At the r2SCAN+rVV10 level, adsorbed HCl on CH3-terminated amorphous SiO2, with 4.1 CH3 per nm² bonded to surface Si (undissociated, 0.69 molecules/nm²) (remark: not checked against measurements; one small patch, and a learned potential made the glass) shows an adsorption energy, negative when adsorption is favourable of -0.37 eV.
According to rev-vdW-DF2, clean NiAl(110) with adsorbed AsH3 (undissociated, 1.08 molecules/nm²) (remark: the same calculation in r2SCAN+rVV10 missed its lab check; at best metastable, as a reacted form is lower in r2SCAN+rVV10) has an adsorption energy, negative when adsorption is favourable of -0.59 eV.
At the HSE06-D3//r2SCAN+rVV10 level, Ir(acac)3/hydroxylated α-Al2O3(0001), bridging OH density 15.3 nm⁻² (undissociated, 0.73 molecules/nm²) (remark: not checked against measurements) shows an adsorption energy, negative when adsorption is favourable of -1.06 eV.
According to rev-vdW-DF2//r2SCAN+rVV10, H2O adsorbed on amorphous HfO2 with 6.7 OH per nm² (coverage 0.84 per nm², intact) (remark: not checked against measurements; one small patch, and a learned potential made the glass) has an adsorption energy, negative when adsorption is favourable of -0.80 eV.